Simulation summary

PBE0-D3(BJ)//ωB97X-D3(BJ) run on GaCl + Cl⁺ + 2e⁻ channel in the electron ionization of gas-phase GaCl2 (remark: not checked against measurements) finished: thermochemical threshold at 0 K = 15.08 eV
B2GP-PLYP-D3(BJ)//ωB97X-D3(BJ) run on dissociative electron capture by gaseous C2H to give C2 + H⁻, parent molecule: ethynyl radical (remark: not checked against measurements) finished: thermochemical threshold at 0 K = 4.35 eV
B2GP-PLYP-D3(BJ)//ωB97X-D3(BJ) run on dissociative electron attachment to gas-phase VO(NH2)3 yielding V(NH2)3⁻ + O (remark: not checked against measurements) finished: thermochemical threshold at 0 K = 6.57 eV
CCSD(T)//ωB97X-D3(BJ) run on the gas-phase ion-pair formation e⁻ + HNiPr2 → NiPr2⁺ (rearranged) + H⁻ + e⁻, parent molecule: diisopropylamine (remark: not checked against measurements) finished: thermochemical threshold at 0 K = 8.38 eV
r2SCAN-D4//ωB97X-D3(BJ) run on gas-phase dissociative ionization e⁻ + ZnMe2(NCMe) → ZnMe(NCMe) + CH3⁺ + 2 e⁻, NCMe: acetonitrile (remark: not checked against measurements) finished: thermochemical threshold at 0 K = 12.91 eV
r2SCAN-D4//ωB97X-D3(BJ) run on gas-phase ion-pair formation e⁻ + YCl3(NHMe2) → YCl3⁻ + HNMe2⁺ + e⁻ (remark: not checked against measurements) finished: thermochemical threshold at 0 K = 8.02 eV
B2GP-PLYP-D3(BJ)//ωB97X-D3(BJ) run on gas-phase dissociative electron attachment e⁻ + InCl(OiPr) → In(OiPr) + Cl⁻ (remark: not checked against measurements) finished: thermochemical threshold at 0 K = -1.56 eV
ωB97M-V//ωB97X-D3(BJ) run on gas-phase dissociative ionization e⁻ + AsH2(NEt2) → AsH(NEt2)⁺ + H + 2 e⁻ (remark: not checked against measurements) finished: thermochemical threshold at 0 K = 9.38 eV
CCSD(T)//ωB97X-D3(BJ) run on dissociative electron capture by gaseous YCl2Br to give YClBr + Cl⁻ (remark: not checked against measurements) finished: thermochemical threshold at 0 K = 1.78 eV
B2GP-PLYP-D3(BJ)//ωB97X-D3(BJ) run on the gas-phase dissociative ionization e⁻ + RhHCl → RhCl⁺ + H + 2 e⁻ (remark: not checked against measurements) finished: thermochemical threshold at 0 K = 11.50 eV
B2GP-PLYP-D3(BJ)//ωB97X-D3(BJ) run on gas-phase dissociative ionization e⁻ + GaBr3(PMe3) → GaBr2(PMe3)⁺ + Br + 2 e⁻ (remark: not checked against measurements) finished: thermochemical threshold at 0 K = 9.78 eV
ωB97M-V//ωB97X-D3(BJ) run on gas-phase dissociative electron attachment e⁻ + Hthd → (CH3)2CC(OH)CHC(O)C(CH3)3⁻ + CH3, parent molecule: 2,2,6,6-tetramethyl-3,5-heptanedione (enol) (remark: not checked against measurements) finished: thermochemical threshold at 0 K = 1.30 eV
B2GP-PLYP-D3(BJ)//ωB97X-D3(BJ) run on ion-pair production in the gas phase (e + Hf(NH2)4 → Hf(NH2)3⁺ + NH2⁻ + e) (remark: not checked against measurements) finished: thermochemical threshold at 0 K = 9.73 eV
r2SCAN-D4//ωB97X-D3(BJ) run on the gas-phase dissociative electron attachment e⁻ + CoCl2(PMe3) → CoCl(PMe3) + Cl⁻ (remark: not checked against measurements) finished: thermochemical threshold at 0 K = 0.02 eV
ωB97M-V//ωB97X-D3(BJ) run on dissociative electron capture by gaseous GeHF2Cl to give GeHF2 + Cl⁻ (remark: not checked against measurements) finished: thermochemical threshold at 0 K = 0.50 eV
B2GP-PLYP-D3(BJ)//ωB97X-D3(BJ) run on the gas-phase ion-pair formation e⁻ + CF3CHO → CF2CHO⁺ + F⁻ + e⁻, parent molecule: trifluoroacetaldehyde (remark: not checked against measurements) finished: thermochemical threshold at 0 K = 10.60 eV
PBE0-D3(BJ)//ωB97X-D3(BJ) run on gas-phase dissociative electron attachment e⁻ + Mo(SiMe3)F5 → MoF5⁻ + SiMe3 (remark: not checked against measurements; the neutral has a lower form) finished: thermochemical threshold at 0 K = -1.76 eV
r2SCAN-D4//ωB97X-D3(BJ) run on the gas-phase ion-pair formation e⁻ + Ti(NH2)(NMe2) → Ti(NMe2)⁺ + NH2⁻ + e⁻ (remark: not checked against measurements; a structure keeps a stray imaginary mode) finished: thermochemical threshold at 0 K = 9.34 eV
CCSD(T)//ωB97X-D3(BJ) run on gas-phase dissociative electron attachment e⁻ + PCl2(NHMe) → PCl(NHMe) + Cl⁻ (remark: not checked against measurements) finished: thermochemical threshold at 0 K = -0.03 eV
B2GP-PLYP-D3(BJ)//ωB97X-D3(BJ) run on reaction ScI2(OH)(g) + e⁻ → ScI(OH)⁺(g) + I⁻(g) + e⁻ (remark: not checked against measurements) finished: thermochemical threshold at 0 K = 7.44 eV
B2GP-PLYP-D3(BJ)//ωB97X-D3(BJ) run on gas-phase ion-pair formation e⁻ + TiH(NHMe)3 → TiH(NHMe)2⁻ + NHMe⁺ (rearranged) + e⁻ (remark: not checked against measurements) finished: thermochemical threshold at 0 K = 9.64 eV
ωB97M-V//ωB97X-D3(BJ) run on gas-phase dissociative ionization e⁻ + SiH3(OtBu) → SiH3⁺ + OtBu + 2 e⁻ (remark: not checked against measurements) finished: thermochemical threshold at 0 K = 12.73 eV
PBE0-D3(BJ)//ωB97X-D3(BJ) run on gas-phase dissociative electron attachment e⁻ + MoO(Me-amd)2 → Mo(Me-amd)2⁻ (rearranged) + O, Me-amd: N,N'-dimethylacetamidinato (remark: not checked against measurements) finished: thermochemical threshold at 0 K = 7.42 eV
CCSD(T)//ωB97X-D3(BJ) run on the gas-phase dissociative electron attachment e⁻ + SnMe2(NH2)2 → SnMe(NH2)2⁻ + CH3 (remark: not checked against measurements) finished: thermochemical threshold at 0 K = 1.00 eV
PBE0-D3(BJ)//ωB97X-D3(BJ) run on the gas-phase ion-pair formation e⁻ + IrCp(CO)(PF3) → IrCp(CO)⁺ + PF3⁻ + e⁻ (remark: not checked against measurements) finished: thermochemical threshold at 0 K = 10.18 eV
ωB97M-V//ωB97X-D3(BJ) run on EI fragmentation of gaseous Ni(CO) to Ni⁺ (Ni(CO) + e⁻ → Ni⁺ + CO + 2e⁻) (remark: not checked against measurements; unsure, as CCSD(T) disagrees) finished: thermochemical threshold at 0 K = 8.79 eV
B2GP-PLYP-D3(BJ)//ωB97X-D3(BJ) run on reaction NCl2(g) + e⁻ → NCl⁺(g) + Cl⁻(g) + e⁻ (remark: not checked against measurements) finished: thermochemical threshold at 0 K = 9.18 eV
ωB97M-V//ωB97X-D3(BJ) run on the gas-phase dissociative electron attachment e⁻ + SiH3I → SiH2I⁻ + H (remark: not checked against measurements) finished: thermochemical threshold at 0 K = 1.57 eV
ωB97M-V//ωB97X-D3(BJ) run on the gas-phase dissociative electron attachment e⁻ + SMe → CH3 + S⁻, parent molecule: methanethiyl radical (remark: not checked against measurements) finished: thermochemical threshold at 0 K = 1.05 eV
CCSD(T)//ωB97X-D3(BJ) run on gas-phase electron-impact dissociative ionization e + ReOF → ReF⁺ + O + 2e (remark: not checked against measurements; a large triples correction) finished: thermochemical threshold at 0 K = 14.87 eV
r2SCAN-D4//ωB97X-D3(BJ) run on the gas-phase dissociative electron attachment e⁻ + GeHEt3 → GeHEt2 + C2H5⁻ (remark: not checked against measurements) finished: thermochemical threshold at 0 K = 3.37 eV
PBE0-D3(BJ)//ωB97X-D3(BJ) run on TaI2 + I⁺ + 2e⁻ channel in the electron ionization of gas-phase TaI3 (remark: not checked against measurements; includes a large, rough spin-orbit shift; a ground state's spin is unsure) finished: thermochemical threshold at 0 K = 13.75 eV